Simulation summary

According to r2SCAN, L10 CuPd (P4/mmm) (remark: doubtful: the cell and its end members may not have kept one structure) has an energy of mixing from Pd and Cu in the Fm-3m structure of -125.2 meV/atom.